Computed values

formula  symmetry  functional  result
trigonal zinc hafnium nitride ZnHfN2  P3m1  the study of doping limits (r2SCAN+rVV10, against HSE06's band edges)  n-type doping limit below the CBM 1.13 eV; Fermi-level limit for hole doping, measured upward from the top of the valence band 1.13 eV
monoclinic Sr8Cu8ClF31  Cm  r2SCAN+U  volume per atom 14.3 Å³ per atom